Simulation summary

According to r2SCAN, the Mn interstitial in w-aluminum nitride (q = +1) has a distance from Mn to N (the 3 nearest N) of 2.11 Å, a stretching force constant between Mn and N (the 3 nearest N) of 8.2 eV/Å², a distance from Mn to Al (the 3 nearest Al) of 2.18 Å, a stretching force constant between Mn and Al (the 3 nearest Al) of 11.3 eV/Å², a distance from Mn to N (the 4th to 6th nearest N) of 2.22 Å and a stretching force constant between Mn and N (the 4th to 6th nearest N) of 3.9 eV/Å². According to PBEsol, Mn on Ga's site in wurtzite GaN (space group P63mc) (charge -1, 5 unpaired electrons) has a distance from Mn to N (the 4 nearest N) of 2.04 Å and a stretching force constant between Mn and N (the 4 nearest N) of 6.3 eV/Å².